{"formula": "InGaZnO4 in the amorphous state", "case": "O atom (bonded to 2 In, 1 Ga and 1 Zn; 3.12 Å from the defect) at an O vacancy holding two H (charge +2; as one H on metal and a hydroxyl; the missing O was bonded to 1 Ga and 3 Zn; nearest metals Zn at 1.8 Å, Zn at 1.9 Å, Zn at 2.7 Å, Ga at 3.1 Å and In at 3.4 Å)", "xc": "DFT-r2SCAN", "remark": "such values missed their lab check; a learned potential made the glass", "electric quadrupole coupling constant C_Q of the O-17 nucleus [MHz]": -2.93, "quadrupolar asymmetry parameter ηQ": 0.55}